DFT results

[DD-PBE0] N on O's site in amorphous InGaZnO4 (cooled at 3 K/ps), at an O site originally bonded to Ga at 1.84 Å, In at 2.06 Å, In at 2.12 Å (remark: a learned potential made the glass; not checked against measurements, and a related check on crystals missed; one site in one model): reaction energy ΔE for V_O (charge 0) + ½N2 → filled site (charge -1) with E_F at the conduction band minimum (negative if favourable) = -0.37 eV, reaction energy ΔE for V_O (charge +2) + ½N2 → filled site (charge -1) with E_F at the conduction band minimum (negative if favourable) = -1.32 eV
[r2SCAN+rVV10] pristine Ru(0001), C atom (bonded to H and 2 C, and to 3 Ru of the surface; one of 2 alike) of intact adsorbed MgCp2, adsorption density 0.99 nm⁻² (remark: partly dissociated, with a bond stretched by over 18%): bond distance R(C–H) = 1.14 Å, min. C-C bond distance = 1.45 Å, maximum bond distance r_max(C–C) = 1.46 Å, shortest C–Ru bond length to the surface = 2.31 Å, length of the longest bond from carbon to surface ruthenium = 2.57 Å, height z (z = 0 at the top heavy atom of the adsorbate-free surface) = 1.9 Å
[one-shot HSE06 on r2SCAN+rVV10 orbitals and geometries] a free-standing (111) film of 5 cation layers cut from cubic (Fm-3m) ZrO2, at -1.5% biaxial strain, bare, held to its symmetry (remark: not checked against measurements; keeps its phase only while its symmetry is held; the k-mesh can miss a band edge): E_vac − E_VBM averaged over both surfaces = 8.08 eV, EA (average of both surfaces) = 2.78 eV, computed energy band gap (counting any surface states) = 5.29 eV
[HSE06-D3(BJ)//r2SCAN+rVV10 with a ωB97M-V cluster correction] α-cristobalite SiO2(101) with 4.9 single silanols per nm², etch step (*O)3Si(SH) + HCl(g) → (*O)3SiCl + H2S(g) (HCl replacing SH), 1.63 nm² cell (remark: r2SCAN+rVV10 missed its lab check on barriers; a higher saddle may lie on the way; a lower path may exist; the saddle covers only a later part of the step): E(TS) − E(adsorbed reactants) = 1.21 eV, transition-state energy relative to the separated reactants = 0.91 eV, overall energy barrier (largest increase from any state to a subsequent one, including desorption) = 1.24 eV
[RPA+rSE@PBEsol//r2SCAN+rVV10] EtSH adsorbed on hydroxylated monoclinic HfO2(-111), with 2.3 terminal OH and 2.3 bridging OH per nm², intact molecule, surface coverage 0.76 nm^-2 (remark: not checked against measurements): binding energy to the surface (negative if bound) = -1.12 eV
[LAK on r2SCAN geometries] amorphous 2:1:1 indium-gallium-zinc oxide, O atom (bonded to 1 In and 2 Ga at 1.87 to 2.10 Å), quenched, defect-free, sample ID 1 (remark: such values missed their lab check; a learned potential made the glass): ¹⁷O C_Q = 3.80 MHz
[transition-state theory on rev-vdW-DF2//r2SCAN+rVV10] a-Al2O3 (7.2 OH/nm²), reaction [C3H7O]* + MoO2Cl2 → Cl* + [C3H7O]MoO2Cl at a full inhibitor layer of isopropanol (bound by iPrOH + OH* → C3H7O* + H2O; 3.6 per nm²), less one molecule per cell,, 1.11 nm² supercell, gas pressure 10 Pa (remark: not checked against measurements; an unconfirmed saddle; one patch of a glass that a learned potential made; the slab has a lower form; with estimated vibrations): k_B T² d ln k/dT for the reaction from the adsorbed state at 400 °C = 0.82 eV, common logarithm of the forward reaction rate coefficient (per second, from the adsorbed state) at 400 °C = 7.1, log10 of the back-reaction rate constant in s⁻¹ at 400 °C = 9.2, log10 of the reactive uptake coefficient at 400 °C = -3.3
[HISS] N_O defect in a-In-Ga-Zn-O with a cation ratio of In:Ga:Zn = 5:1:6, O site originally coordinated by four In atoms at 1.99, 2.19, 2.20 and 2.24 Å (remark: a learned potential made the glass; not checked against measurements, and a related check on crystals missed; one site in one model): (+1/-1) CTL below the CBM = 1.42 eV, (+1/-1) CTL above the VBM = 1.53 eV
[HSE06] diamond-cubic Ge (Fd-3m), vacancy of Ge next to a vacancy of Ge, at the measured lattice, charge -1, spin 1/2, about Cs symmetry, nucleus: Ge with 4 Ge at 2.45 to 2.54 Å, 3.97 Å from the atom with the most spin, mean of 2 alike (remark: this charge is never the stable one; may be spin-contaminated): local spin population from Voronoi analysis = 0.024 electrons, spin-up minus spin-down s occupation in the atom's PAW sphere = 0.003 electrons, spin-up minus spin-down p occupation in the atom's PAW sphere = 0.009 electrons
[RPBE] Mg substituted for Ti at the (011) twin boundary in TiSi2 (C54 structure), coverage of 0.88 solute atoms per nm², with c the longest axis and a the shortest (remark: not checked against measurements): segregation energy from the same sort of site in bulk TiSi2 (negative if bound) at the most stable site = -0.64 eV
[a collision-limit estimate on PBE0-D3(BJ)] gas-phase reaction P(OiPr)3 → P(OiPr)2 + OiPr (remark: not checked against measurements): upper-limit estimate of log10(k_∞ / s⁻¹) at T = 200 °C = -20.2, upper-limit estimate of log10(k_∞ / s⁻¹) at T = 300 °C = -13.0, upper-limit estimate of log10(k_∞ / s⁻¹) at T = 400 °C = -8.0
[r2SCAN + Landauer transport] the Σ9 (114)[1-10] symmetric tilt grain boundary in fluorite CoSi2 (remark: this method missed its lab check on pure metals' clean boundaries): RA = 1.61 fΩ m², mean electron reflectivity = 56.3 %, G/A (Landauer) = 0.3491 ×10¹⁵ S/m²
[r2SCAN+rVV10] single Mn adatom on free-standing pristine graphene (remark: not checked against measurements; assumes that the spin changes freely): energy barrier for passing through the monolayer from the landing site = 8.27 eV
[rev-vdW-DF2] SiCl2I_ads → SiCl2_ads + I_ads on silicon-terminated tetragonal MoSi2(112) (remark: not checked against measurements): energy of reaction with all species adsorbed separately = -0.40 eV
[r2SCAN-D4//PBE0-D3(BJ)] gas-phase reaction Co(iPr-amd)2 → Co(iPr-amd)(CH3) + CH3CH(CH3)NC(CH3)NCHCH3, iPr-amd: N,N'-diisopropylacetamidinate (remark: not checked against measurements): molar enthalpy of reaction at 298 K = 242.7 kJ/mol
[ωB97M-V/SMD//B3LYP-D4] the aqueous cleavage of the Si-N bond of Si(OH)3-NH2 (a cluster model of silicon nitride) by water (helped by H2SO4), 3 further explicit waters, etchant at 1 mol/L, its parts already together, associative path (remark: this method missed its lab check; ωB97M-V's Si-N barriers are far below those from measured etch rates): in vacuo electronic energy contribution to the free energy of activation at 25 °C = 93.3 kJ/mol, solvation part of ΔG_act (continuum model, T = 25 °C) = -43.6 kJ/mol, zero-point vibrational energy (ZPVE) contribution to the Gibbs energy of activation at 25 °C = -14.4 kJ/mol, thermal enthalpy term in the activation free energy at 25 °C = 2.8 kJ/mol, −TΔ‡S (25 °C) = -7.0 kJ/mol